DFT results

We ran r²SCAN+rVV10 on Cs2S (space group I4/mcm) and found that its net magnetic moment is 0.00 μB per atom.
We ran DFT (r2SCAN) on Mg16Ti15WO48 (space group #1) (spin polarization neglected) and found that its formation energy is -3.15 eV per atom.
We ran DFT (r2SCAN) on Ba3(O2)4 (space group #51) and found that its density is 4.52 g/cm³ and its cohesive energy is 4.29 eV/atom.
When rock-salt HfN (space group #225) is calculated with r²SCAN, for its lowest face, the surface energy is 1.67 J/m² and the work function is 2.11 eV. In the lab, it shows a work function of 3.7 eV.
When BaSrHfGeO6 (space group #216) is calculated with DFT (r2SCAN), the volume is 12.7 Å³ per atom.
When needle-like SrHfSe3 is calculated with an optimally tuned hybrid with spin-orbit coupling, the calculated band gap is 1.82 eV.
When Y6WMo5O18 (space group #4) is calculated with r²SCAN+U, the bulk modulus is 186 GPa.
We ran DFT (r2SCAN) on the ScMg2Si2(112) surface (space group #127) and found that its work function is 4.26 eV.
We ran DFT (r2SCAN) on Er5Pd2Au (space group #63) and found that its density is 10.99 g/cm³, its energy above competing phases is 52 meV/atom and its states at Fermi level is 0.76 per eV per atom.
We ran r²SCAN+U on BaSrCoUO6 (space group #4) and found that its formation energy is -2.94 eV per atom.
When Cs8ThPt6 (space group R-3) is calculated with r²SCAN+rVV10, the formation energy is -0.21 eV per atom.
We ran DFT (PBEsol) on Ta4W18AsP (space group #99) and found that its formation energy is -0.09 eV per atom.
We ran r²SCAN+rVV10 on the WTeSe(10-10) surface (space group #159) and found that its surface energy is 1.09 J/m².
We ran DFT (r2SCAN) on LuSc2WRu4 (space group P4/mmm) and found that its net magnetic moment is 0.00 μB per atom.
When Na2MgTi(PO4)2(SO4) (space group #9) is calculated with r²SCAN+rVV10, the density is 2.89 g/cm³, the energy above competing phases is 48 meV/atom and the cohesive energy is 5.32 eV/atom.
When Sr2P7Br (space group #198) is calculated with hybrid DFT (HSE06), the calculated band gap is 2.83 eV.
We ran DFT (r2SCAN) on Ba2CaO2F2 (space group #139) and found that its calculated band gap is 2.89 eV.
We ran DFT (r2SCAN) on the NiPbBi2(102) surface (space group #62) (spin polarization neglected) and found that its surface energy is 0.20 J/m².
When fluorite-type MgF2 (space group #225) is calculated with hybrid DFT (HSE06), the calculated least direct gap is 9.42 eV. Experimentally, MgF2 (P42/mnm) has a band gap of 12.2 eV.
We ran DFT (r2SCAN) on Zn20Si20AsN39 (space group #1) and found that its shear modulus is 122 GPa and its Young's modulus is 305 GPa.
When the Pb2GeO4(111) surface (space group #135) is calculated with DFT (r2SCAN), the surface energy is 0.36 J/m².
When CdRhO3 (space group #148) is calculated with DFT (r2SCAN), the formation energy is -1.00 eV per atom.
When Sr9In2As6Te3 (space group C2/m) is calculated with hybrid DFT (HSE06), the calculated band gap is 1.42 eV.
We ran DFT (r2SCAN) on PbHf2Ge9O24 (space group #162) and found that its net magnetic moment is 0.00 μB per atom.